Computed values

P-site Pb (Pb_P) (site 1 of 2) in a sheet of AgP₂BiS₆ (1 out of 6) was studied in DFT-HSE06, where its theoretical largest gap near E_F equals 1.390 eV, its theoretical electronic gap between occupied and empty levels equals 0.386 eV and its maximum spin magnetic moment on a single atom equals 0.057 Bohr magnetons.

an InGaS₃(001) slab (C2/m) (21.0 Å thick) was studied in DFT-PBEsol, where its specific surface energy equals 0.70 J m-2.

Neutral Ga on the Al site (Ga_Al) (site 2 of 2) in ordered Ga₀.₅AlIn₀.₅O₃ (R3) (40-atom supercell) was studied in r²SCAN+D4, where its theoretical largest gap near E_F equals 3.884 eV and its theoretical electronic gap between occupied and empty levels equals 3.884 eV.

A nanosheet of Sn₃ZnO₄ (Pmm2) (2 layers thick) was studied in DFT (LDA), where its theoretical E_gap equals 1.14 eV.